Calculated properties

Formula, Symmetry, Theory, Density of states within about 0.4 eV of the Fermi energy [states/eV per atom]
C11b Cr2Al, I4/mmm, SCAN, 0.670